Computed values

Formula; Space group; Case; Functional; Remark; Result; observed
B-ditantalum pentoxide; -; lithium at the tantalum position (Li_Ta); DD-RSH-CAM; -; "charge-state transition level (+2/+1) referenced to the VBM 1.64 eV; charge-state transition level (+2/+1) under the CBM 4.02 eV"; -
4H-carborundum; -; gadolinium at the silicon position (Gd_Si), 2a site, CN = 4 (C), d_avg = 1.88 Å; G0W0 from r2SCAN + r2SCAN relaxation energies; "the host's gap may be too narrow; not converged with the cell's size; not checked against measurements; 4f levels left out"; charge-state transition level (0/−1) referenced to the VBM 0.91 eV; -
interstitial Se atom located within the sheet of suspended monolayer GaSe; -; -; HSE06; "the defect holds the carrier little better than the perfect sheet does; such values missed their lab check"; "charge-state transition level (+2/+1) referenced to the VBM -0.16 eV; charge-state transition level (+2/+1) under the CBM 3.01 eV; CTL (+2/+1) w.r.t. vacuum -6.48 eV; charge-state transition level (+1/0) referenced to the VBM -0.12 eV; charge-state transition level (+1/0) under the CBM 2.96 eV; CTL (+1/0) w.r.t. vacuum -6.43 eV"; -
an adatom of Sb on free-standing monolayer PdSe2 (pentagonal); -; -; rev-vdW-DF2; such values missed their lab check; "charge-state transition level (+1/0) referenced to the VBM 0.20 eV; charge-state transition level (+1/0) under the CBM 1.19 eV; CTL (+1/0) w.r.t. vacuum -5.39 eV; charge-state transition level (0/−1) referenced to the VBM 1.18 eV; charge-state transition level (0/−1) under the CBM 0.21 eV; CTL (0/-1) w.r.t. vacuum -4.42 eV"; -
B4C; Cm; S on C's site, on the 2a site with 6 B neighbours at a mean 1.74 Å; DD-RSH-CAM; a charge may not be stable; "charge-state transition level (0/−1) referenced to the VBM 3.12 eV; charge-state transition level (0/−1) under the CBM 0.90 eV; charge-state transition level (−1/−2) referenced to the VBM 3.32 eV; charge-state transition level (−1/−2) under the CBM 0.70 eV"; -
zinc telluride; F-43m; phosphorus at the tellurium position (P_Te); r2SCAN+rVV10 with HSE06 band edges + a hydrogenic model with r2SCAN's band mass; "spin-orbit coupling matters here, and is left out; this method missed its lab check"; "charge-state transition level (0/−1) referenced to the VBM 0.07 eV; charge-state transition level (0/−1) under the CBM 2.25 eV"; ZnTe (F-43m): defect level above the valence band = 63 meV (for P, acceptor, anion site), defect level above the valence band = 63.5 meV (for P, acceptor)
diamond cubic Si; Fd-3m; B on Si's site next to interstitial Fe, in its lowest form at each charge; r2SCAN; one charge would lose its carrier to a band; "charge-state transition level (+1/0) referenced to the VBM -0.14 eV; ∂(ε(+1/0) − E_VBM)/∂P -12 meV/GPa; shift per unit pressure of the (+1/0) trap depth measured from the conduction band edge, E_C − E_T -6 meV/GPa"; -
ordered Hf0.5Zr0.5O2; P21; carbon at the hafnium position (C_Hf), atomically ordered alloy; r2SCAN with HSE06 band edges; "a charge may not be stable; the host's gap may be too narrow"; "charge-state transition level (−2/−3) referenced to the VBM 4.64 eV; charge-state transition level (−2/−3) under the CBM 1.06 eV"; -
ZrO2; Pca21; interstitial As; DD-RSH-CAM; "a lower state may be missing; this method missed its lab check"; "charge-state transition level (+3/+1) referenced to the VBM 3.95 eV; charge-state transition level (+3/+1) under the CBM 2.52 eV"; -
added Y atom in a-Si4O5N2; -; energetically preferred site of each cell, arithmetic mean over cells; HSE06 on r2SCAN geometries; "not checked against measurements; a learned potential made the glass; an electronic state is unsure"; charge-state transition level (+1/0) referenced to the VBM 3.30 eV; -
a vacancy of Hf in free-standing monolayer 1T-HfS2; -; -; r2SCAN+rVV10; "one charge is never the lowest in HSE06 (negative U); such values missed their lab check"; "charge-state transition level (+1/0) referenced to the VBM -0.17 eV; charge-state transition level (+1/0) under the CBM 1.80 eV; CTL (+1/0) w.r.t. vacuum -6.88 eV; charge-state transition level (0/−1) referenced to the VBM 1.37 eV; charge-state transition level (0/−1) under the CBM 0.25 eV; CTL (0/-1) w.r.t. vacuum -5.34 eV"; -
β-trisilicon tetranitride; -; chromium at the silicon position (Cr_Si), total spin moment of 1 μB in the +1 charge state and 2 μB in the 0 charge state; HISS; this method missed its lab check; "charge-state transition level (+1/0) referenced to the VBM 0.51 eV; charge-state transition level (+1/0) under the CBM 6.12 eV"; -
MoSi2N4 (monolayer, freestanding) with Mo in place of one inner N atom; -; -; HSE06; such values missed their lab check; "charge-state transition level (−1/−2) referenced to the VBM 2.77 eV; charge-state transition level (−1/−2) under the CBM -0.49 eV; CTL (-1/-2) w.r.t. vacuum -3.02 eV"; -
Ga_Se defect in a free-standing 2H-WSe2 monolayer; -; -; dielectric-dependent range-separated hybrid r2SCAN; such values missed their lab check; "charge-state transition level (+1/0) referenced to the VBM 0.78 eV; charge-state transition level (+1/0) under the CBM 1.80 eV; CTL (+1/0) w.r.t. vacuum -4.99 eV; charge-state transition level (0/−1) referenced to the VBM 1.39 eV; charge-state transition level (0/−1) under the CBM 1.19 eV; CTL (0/-1) w.r.t. vacuum -4.38 eV"; -
sphalerite zinc monoselenide; -; silicon interstitial (Si_i); HSE06; "a lower state may be missing; a charge may not be stable; the host's gap may be too narrow; this method missed its lab check"; "charge-state transition level (+2/+1) referenced to the VBM 1.54 eV; charge-state transition level (+2/+1) under the CBM 0.89 eV; charge-state transition level (+1/0) referenced to the VBM 1.56 eV; charge-state transition level (+1/0) under the CBM 0.86 eV"; -
quartz (silicon(IV) oxide); P3221; nitrogen at the oxygen position (N_O), total spin moment of 1 μB in the 0 charge state and 0 μB in the -1 charge state; r2SCAN; this method missed its lab check; "charge-state transition level (0/−1) referenced to the VBM 2.90 eV; charge-state transition level (0/−1) under the CBM 3.71 eV"; -
ordered PbZr0.5Ti0.5O3; R3m; fluorine interstitial (F_i); HSE06; "a lower state may be missing; the guest may have taken a host atom's site; the host's gap is unsure; this method missed its lab check"; "charge-state transition level (+1/−1) referenced to the VBM 1.45 eV; charge-state transition level (+1/−1) under the CBM 2.48 eV"; -
trigonal yttrium oxide fluoride; -; silicon at the fluorine position (Si_F); HSE06; "a charge may not be stable; the host's gap may be too narrow"; "charge-state transition level (−1/−2) referenced to the VBM 5.46 eV; charge-state transition level (−1/−2) under the CBM 1.17 eV; charge-state transition level (−2/−3) referenced to the VBM 5.63 eV; charge-state transition level (−2/−3) under the CBM 1.00 eV"; -
Al7BN8; Cm; indium at the aluminum position (In_Al), ordered alloy, Wyckoff position 4b, coordinated by 4 N at an average distance of 1.90 Å; G0W0 from r2SCAN + r2SCAN relaxation energies; "a charge may not be stable; the carriers may be the host's own; the host's gap may be too narrow; not converged with the cell's size; not checked against measurements"; charge-state transition level (−1/−2) referenced to the VBM 5.15 eV; -
a-InGaZnO (In:Ga:Zn = 3:2:1) with one O atom replaced by N; -; O site originally coordinated by two Ga at 1.85 and 1.97 Å and two In at 2.25 and 2.63 Å; HSE06; "a learned potential made the glass; not checked against measurements, and a related check on crystals missed; one site in one model; includes a lasting rearrangement of the glass"; charge-state transition level (+1/−1) referenced to the VBM 1.22 eV; -
periclase (magnesium monoxide); -; bismuth at the magnesium position (Bi_Mg); HSE06; "spin-orbit coupling matters here, and is left out; a charge may not be stable; the host's gap may be too narrow"; "charge-state transition level (+3/+2) referenced to the VBM 1.45 eV; charge-state transition level (+3/+2) under the CBM 5.09 eV; charge-state transition level (+2/+1) referenced to the VBM 1.67 eV; charge-state transition level (+2/+1) under the CBM 4.87 eV"; -
monoclinic HfO2; P21/c; interstitial Hf, net spin 0 μB at charge +2 and 1 μB at charge +1; r2SCAN; this method missed its lab check; "charge-state transition level (+2/+1) referenced to the VBM 3.47 eV; charge-state transition level (+2/+1) under the CBM 1.12 eV"; -
MgAl2O4 spinel; Fd-3m; Mo on Mg's site; r2SCAN with HSE06 band edges; "less sure for a partly filled d or f shell; a charge may not be stable; the host's gap may be too narrow"; "charge-state transition level (−1/−2) referenced to the VBM 7.05 eV; charge-state transition level (−1/−2) under the CBM 0.13 eV"; -
α-Ga2O3; R-3c; B on O's site; DD-RSH-CAM; "a lower state may be missing; the host's gap may be too wide"; "charge-state transition level (+3/+1) referenced to the VBM 5.26 eV; charge-state transition level (+3/+1) under the CBM 0.65 eV; charge-state transition level (+1/−2) referenced to the VBM 5.28 eV; charge-state transition level (+1/−2) under the CBM 0.62 eV"; -
ferroelectric lithium metaniobate; R3c; nickel at the lithium position (Ni_Li); r2SCAN with HSE06 band edges; "less sure for a partly filled d or f shell; the host's gap is unsure; this method missed its lab check"; "charge-state transition level (+3/+1) referenced to the VBM 1.79 eV; charge-state transition level (+3/+1) under the CBM 3.24 eV; charge-state transition level (+1/−1) referenced to the VBM 4.54 eV; charge-state transition level (+1/−1) under the CBM 0.49 eV"; -
alpha-aluminum(III) oxide; -; selenium at the oxygen position (Se_O), total spin moment of 0 μB in the +2 charge state and 1 μB in the +1 charge state; HSE06; one charge is never the lowest (negative U); "charge-state transition level (+2/+1) referenced to the VBM 2.36 eV; charge-state transition level (+2/+1) under the CBM 5.76 eV"; -
rutile tin(IV) oxide; P42/mnm; potassium interstitial (K_i); DD-RSH-CAM + a hydrogenic model with r2SCAN's band mass; "a lower state may be missing; the host's gap may be too wide; this method missed its lab check"; "charge-state transition level (+1/0) referenced to the VBM 4.12 eV; charge-state transition level (+1/0) under the CBM 0.03 eV"; -
free-standing InSe monolayer with an Bi adatom; -; -; r2SCAN+rVV10; such values missed their lab check; "charge-state transition level (+2/+1) referenced to the VBM -0.40 eV; charge-state transition level (+2/+1) under the CBM 2.47 eV; CTL (+2/+1) w.r.t. vacuum -6.67 eV; charge-state transition level (+1/0) referenced to the VBM 1.05 eV; charge-state transition level (+1/0) under the CBM 1.02 eV; CTL (+1/0) w.r.t. vacuum -5.22 eV"; -
indium gallium zinc oxide; P2/m; gold at the gallium position (Au_Ga), cation-ordered structure, total magnetic moment 1 μB for q = +1 and 0 μB for q = 0; HISS; this method missed its lab check; "charge-state transition level (+1/0) referenced to the VBM 1.09 eV; charge-state transition level (+1/0) under the CBM 2.95 eV"; -
wurtzite aluminium nitride; P63mc; nitrogen self-interstitial paired with a nitrogen self-interstitial (N_i–N_i), ground-state configuration in each charge state; HSE06; not checked against measurements; "charge-state transition level (+2/+1) referenced to the VBM 2.10 eV; ∂(ε(+2/+1) − E_VBM)/∂P -1 meV/GPa; shift per unit pressure of the (+2/+1) trap depth measured from the conduction band edge, E_C − E_T 44 meV/GPa"; -
freestanding monolayer β-antimonene with one adsorbed F atom; -; -; HSE06; such values missed their lab check; "charge-state transition level (+1/0) referenced to the VBM 0.34 eV; charge-state transition level (+1/0) under the CBM 1.46 eV; CTL (+1/0) w.r.t. vacuum -4.91 eV; charge-state transition level (0/−1) referenced to the VBM 0.90 eV; charge-state transition level (0/−1) under the CBM 0.90 eV; CTL (0/-1) w.r.t. vacuum -4.34 eV"; -
α-calcium difluoride; -; tantalum interstitial (Ta_i); HSE06; "a lower state may be missing; spin-orbit coupling matters here, and is left out; less sure for a partly filled d or f shell; the host's gap may be too narrow; this method missed its lab check"; "charge-state transition level (+4/+3) referenced to the VBM 3.86 eV; charge-state transition level (+4/+3) under the CBM 5.59 eV; charge-state transition level (+3/+2) referenced to the VBM 5.96 eV; charge-state transition level (+3/+2) under the CBM 3.49 eV; charge-state transition level (+2/+1) referenced to the VBM 6.93 eV; charge-state transition level (+2/+1) under the CBM 2.52 eV"; -